Simulation summary

With r2SCAN, we obtain for tetragonal NbCoRh2 (P4/mmm, #123) a density of electronic states at εF of 0.39 per eV per atom.

Calculations on monoclinic PaPuBr6 (C2/m, #12) with r²SCAN+rVV10 yield a density of electronic states at εF of 0.48 per eV per atom.

Calculations on orthorhombic Ti2AlGe3 (Amm2, #38) with r2SCAN yield a density of electronic states at εF of 0.30 per eV per atom.

With r²SCAN+U, we obtain for BaW16O42(P2O7)2 (C2/m) a density of electronic states at εF of 0.11 per eV per atom.

Calculations on trigonal Mg6Pt2Au (P-3m1, #164) with r2SCAN yield a density of electronic states at εF of 0.32 per eV per atom.

With r2SCAN, we obtain for CaPd2Al (P63/mmc) a density of electronic states at εF of 0.39 per eV per atom.

With r2SCAN, we obtain for monoclinic Y3Pt4Si6 (P2_1/m, #11) a density of electronic states at εF of 0.33 per eV per atom.

With r2SCAN, we obtain for monoclinic Ra2Yb(BO3)2 (C2/m, #12) a density of electronic states at εF of 0.10 per eV per atom.

Calculations on trigonal Zn2Ga3 (P-3m1, #164) with r2SCAN yield a density of electronic states at εF of 0.32 per eV per atom.

Calculations on Fe2Ru4GaAl (P4/mmm) with r2SCAN yield a density of electronic states at εF of 0.62 per eV per atom.

With r2SCAN, we obtain for Ca3Cu2Ga2 (Pbcm) a density of electronic states at εF of 0.47 per eV per atom.

With r2SCAN, we obtain for orthorhombic Mn4Co3Pt (Pmmm, #47) a density of electronic states at εF of 0.73 per eV per atom.